Q: What does r²SCAN give for CuAl2-type AgIn$_2$ (remark: not checked against measurements)?
A: The squared Drude plasma frequency (ħω_p)² along a is 68.4 eV² and the squared Drude plasma frequency (ħω_p)² along c is 64.5 eV².

Task: estimate the transition-state theory with Eckart tunneling on PW6B95-D3(BJ)//ωB97X-D3(BJ) result for the gas-phase reaction C6H5NH2 + Si(OH)3(Si(OH)3) → SiH(OH)3 + Si(OH)3(NHC6H5) (second reactant: a molecular model of an oxygen vacancy, which is an Si-Si bond; surface modeled: silica) (remark: not checked against measurements; another path may be far faster).
Answer: common logarithm of the high-pressure limiting rate coefficient in cm³ molecule⁻¹ s⁻¹ at 100 °C -32.0, common logarithm of the high-pressure limiting rate coefficient in cm³ molecule⁻¹ s⁻¹ at 200 °C -28.9, common logarithm of the high-pressure limiting rate coefficient in cm³ molecule⁻¹ s⁻¹ at 300 °C -26.8 and common logarithm of the high-pressure limiting rate coefficient in cm³ molecule⁻¹ s⁻¹ at 400 °C -25.4

Task: estimate the GGA-PBEsol result for In$_3$La (space group Pm$\bar{3}$m) (geometry optimized at the r²SCAN level).
Answer: average carrier speed at the Fermi level 8.03 ×10⁵ m/s

Q: What does r²SCAN-D4//ωB97X-D3(BJ) give for the gas-phase ion-pair formation e⁻ + WOCl4(NHMe2) → WCl4(NHMe2)⁺ + O⁻ + e⁻ (remark: not checked against measurements)?
A: The 0 K thermochemical limit for the reaction is 11.80 eV.